Compound, Space group, Theory, Remark, Electron band mass [mₑ]
Zn₃Ta₂O₈, Cmce, r2SCAN, -, 0.47
AlGa₃Se₆, Cm, HSE06, -, 0.23
YScAl₂N₄, P4mm, r2SCAN+D3(BJ)-ATM, doubtful, 0.28
kesterite Cu₂CdGeS₄, -, r2SCAN+rVV10, -, 0.14
CdHg₂S₃, Imm2, r2SCAN, -, 0.04
NaAuF₂, P6₃/mmc, HSE06, -, 0.69
Li2InAlSeS3, P1, PBEsol, -, 0.32
CuCdI₃, C2/m, HSE06+D3(BJ), doubtful, 0.44
TiSi₃C₄, Cm, r2SCAN+D3(BJ)-ATM, -, 0.56
MgCu₂SnSSe₃, Cm, r2SCAN, -, 0.09
KNaZn2As2, P-3m1, PBEsol, -, 0.05
CsRbCaBr₄, I4mm, LDA, -, 0.35
SnHf₂SiO₈, Immm, LDA, -, 0.41
BaSb₂B₂O₇, R32, mTASK, -, 0.66
Cu2HgSiSTe3, Cm, HSE06, -, 0.19
Pb₄ZnS₃Se₂, I4mm, PBEsol, doubtful: the gap is so narrow that the bands may be inverted, 0.22
Sr2Ca2Zn2BiAs3, Cm, HISS, doubtful, 0.30
CaAlGeH, P3m1, LDA (VWN), -, 0.24
SrCaLi₂P₂, P3̄m1, PBEsol, -, 0.46
SrCuP, F4̄3m, TASK, -, 0.15
Y₆TeS₁₂, R3̄, HSE06, -, 0.38
Hg₃Zn₅S₈, P3m1, PBEsol, -, 0.08
CsO₄Br, F4̄3m, r2SCAN-L, -, 0.73
InAl4Sb5, Imm2, AK13, -, 0.24